Calculated properties

## CaAuAl [P4/nmm, #129], (100) slab, 15.0-Å-thick slab
r2SCAN meta-GGA results
average distance from each atom to its closest neighbor: 2.761 angstrom
extent of the slab's atomic coordinates along the surface normal: 12.86 angstrom
minimum interatomic distance: 2.527 angstrom

## Au2GaSb [I-42d, #122], (110) slab, 8.0-Å-thick slab
DFT (PBEsol) results
average distance from each atom to its closest neighbor: 2.591 angstrom
extent of the slab's atomic coordinates along the surface normal: 7.145 angstrom
minimum interatomic distance: 2.477 angstrom

## Ti4Ag3 [I4/mmm, #139], (110) slab, 8.1-Å-thick slab
r2SCAN meta-GGA results
average distance from each atom to its closest neighbor: 2.780 angstrom
extent of the slab's atomic coordinates along the surface normal: 6.139 angstrom
minimum interatomic distance: 2.717 angstrom

## Cu5GaAl2 [I4/mmm, #139], (100) slab, 4.2-Å-thick slab
r2SCAN meta-GGA results
average distance from each atom to its closest neighbor: 2.506 angstrom
extent of the slab's atomic coordinates along the surface normal: 2.239 angstrom
minimum interatomic distance: 2.495 angstrom

## ordered TaW0.5Mo0.5 [P4/mmm, #123], (110) slab, 4.5-Å-thick slab
r2SCAN meta-GGA results
average distance from each atom to its closest neighbor: 2.663 angstrom
extent of the slab's atomic coordinates along the surface normal: 2.140 angstrom
minimum interatomic distance: 2.658 angstrom

## Cu2SnBr6 [R-3, #148], 2D form, 4-layer stack
HSE06+D3 results
average distance from each atom to its closest neighbor: 2.410 angstrom
height difference Δz between the highest and lowest atoms: 22.72 angstrom
mean interlayer distance: 6.532 angstrom

## In2SnS [I-42d, #122], (110) slab, 8.8-Å-thick slab
r2SCAN meta-GGA results
average distance from each atom to its closest neighbor: 2.652 angstrom
extent of the slab's atomic coordinates along the surface normal: 7.718 angstrom
minimum interatomic distance: 2.562 angstrom

## MgTl2SiTe4 [I-42m, #121], (100) slab, 12.5-Å-thick slab
HSE06 hybrid DFT results
average distance from each atom to its closest neighbor: 2.798 angstrom
extent of the slab's atomic coordinates along the surface normal: 11.37 angstrom
minimum interatomic distance: 2.507 angstrom

## Al2PN [Cm, #8], (010) slab, 5.2-Å-thick slab
r2SCAN meta-GGA results
average distance from each atom to its closest neighbor: 1.951 angstrom
extent of the slab's atomic coordinates along the surface normal: 4.300 angstrom
minimum interatomic distance: 1.792 angstrom

## NbRu2Al [P4/mmm, #123], (110) slab, 4.4-Å-thick slab
r2SCAN meta-GGA results
average distance from each atom to its closest neighbor: 2.565 angstrom
extent of the slab's atomic coordinates along the surface normal: 2.274 angstrom
minimum interatomic distance: 2.562 angstrom

## Ba2CoN2 [I4/mmm, #139], (001) slab, 6.3-Å-thick slab
DFT (PBEsol) results
average distance from each atom to its closest neighbor: 2.157 angstrom
extent of the slab's atomic coordinates along the surface normal: 3.754 angstrom
minimum interatomic distance: 1.698 angstrom

## Na2ThP2 [P-3m1, #164], (11-20) slab, 10.9-Å-thick slab
HSE06 hybrid DFT results
average distance from each atom to its closest neighbor: 2.810 angstrom
extent of the slab's atomic coordinates along the surface normal: 9.162 angstrom
minimum interatomic distance: 2.743 angstrom

## ordered NbW0.8Mo0.2 [P4/mmm, #123], (110) slab, 4.5-Å-thick slab
r2SCAN meta-GGA results
average distance from each atom to its closest neighbor: 2.649 angstrom
extent of the slab's atomic coordinates along the surface normal: 2.442 angstrom
minimum interatomic distance: 2.639 angstrom

## MnFeAl [I4mm, #107], (110) slab, 9.4-Å-thick slab
DFT (PBEsol) results
remark: doubtful
average distance from each atom to its closest neighbor: 2.334 angstrom
extent of the slab's atomic coordinates along the surface normal: 8.016 angstrom
minimum interatomic distance: 2.186 angstrom

## TiNbNi2Zn2, (10-10)-oriented film, about 15 Å thick, with platinum in place of the outermost nickel
DFT (PBEsol) results
average distance from each atom to its closest neighbor: 2.484 angstrom
height difference Δz between the highest and lowest atoms: 13.79 angstrom
substituent–host nearest-neighbor distance in the film: 2.507 angstrom

## LaPd2Au [Pmma, #51], (001) slab, 6.8-Å-thick slab
r2SCAN meta-GGA results
average distance from each atom to its closest neighbor: 2.763 angstrom
extent of the slab's atomic coordinates along the surface normal: 5.028 angstrom
minimum interatomic distance: 2.702 angstrom

## Zr3GaO [Cmcm, #63], (100) slab, 3.5-Å-thick slab
r2SCAN meta-GGA results
average distance from each atom to its closest neighbor: 2.251 angstrom
extent of the slab's atomic coordinates along the surface normal: 2.273 angstrom
minimum interatomic distance: 2.064 angstrom

## MoPd3 [R-3m, #166], (11-20) slab, 8.2-Å-thick slab
r2SCAN meta-GGA results
average distance from each atom to its closest neighbor: 2.629 angstrom
extent of the slab's atomic coordinates along the surface normal: 6.840 angstrom
minimum interatomic distance: 2.463 angstrom

## BaIn2Te4 [I422, #97], (100) slab, 16.9-Å-thick slab
HSE06 hybrid DFT results
average distance from each atom to its closest neighbor: 2.919 angstrom
extent of the slab's atomic coordinates along the surface normal: 16.15 angstrom
minimum interatomic distance: 2.796 angstrom

## IrNiO4 [P2/c, #13], (001) slab, 7.5-Å-thick slab
r2SCAN meta-GGA results
average distance from each atom to its closest neighbor: 1.872 angstrom
extent of the slab's atomic coordinates along the surface normal: 6.589 angstrom
minimum interatomic distance: 1.812 angstrom

## Ba2PoMnO6 [Fm-3m, #225], (110) slab, 11.6-Å-thick slab
r2SCAN meta-GGA results
remark: not the ground state
average distance from each atom to its closest neighbor: 2.060 angstrom
extent of the slab's atomic coordinates along the surface normal: 11.11 angstrom
minimum interatomic distance: 1.711 angstrom

## Ta2Ru3 [I4/mmm, #139], (110) slab, 4.5-Å-thick slab
r2SCAN meta-GGA results
average distance from each atom to its closest neighbor: 2.497 angstrom
extent of the slab's atomic coordinates along the surface normal: 2.325 angstrom
minimum interatomic distance: 2.467 angstrom

## BaSe2S [P-421m, #113], (100) slab, 10.6-Å-thick slab
HSE06 hybrid DFT results
average distance from each atom to its closest neighbor: 2.479 angstrom
extent of the slab's atomic coordinates along the surface normal: 9.965 angstrom
minimum interatomic distance: 2.205 angstrom

## La3Rh2PtSn3 [P-62m, #189], (10-10) slab, 12.9-Å-thick slab
r2SCAN meta-GGA results
average distance from each atom to its closest neighbor: 2.848 angstrom
extent of the slab's atomic coordinates along the surface normal: 11.66 angstrom
minimum interatomic distance: 2.678 angstrom